An ordered monolayer of the alcohol C18H38O (R-OH → RO* + ½ H2, R = octadecyl) on bare Rh(111) substrate (surface density 4.6 molecules per nm², 2 in each cell) was studied in BEEF-vdW on rev-vdW-DF2 geometries (remark: this kind of calculation missed its lab check; such changes were mostly too negative), where its overlayer-induced change in work function ΔW equals -1.27 eV.
Within r2SCAN+rVV10 on rev-vdW-DF2 geometries, an ordered monolayer of the phosphonic acid C6H7O3P (R-PO(OH)2 → RPO3* + H2, R = phenyl) on bare Pt(111) substrate (surface density 4.28 molecules per nm², 2 in each cell) (remark: this kind of calculation missed its lab check; such changes were mostly too negative) is found to have an overlayer-induced change in work function ΔW of -1.71 eV.
An ordered monolayer of the amine C6H7N (R-NH2 → RNH2*, R = phenyl) on unpassivated (110) face of rutile-structured TiO2 (surface density 2.61 molecules per nm², 1 in each cell) was studied in rev-vdW-DF2 (remark: this kind of calculation missed its lab check; sensitive to the slab's thickness; such changes were mostly too negative), where its ΔΦ (vacuum level shift, no band bending) equals -1.44 eV.
An ordered monolayer of the thiol C6HF5S (R-SH → RS* + ½ H2, R = pentafluorophenyl) on bare Ni(111) substrate (surface density 2.75 molecules per nm², 1 in each cell) was studied in optB88-vdW on rev-vdW-DF2 geometries (remark: this kind of calculation missed its lab check; such changes were mostly too negative; noisy by about 0.05 eV; a lower structure may have been missed), where its overlayer-induced change in work function ΔW equals -0.27 eV.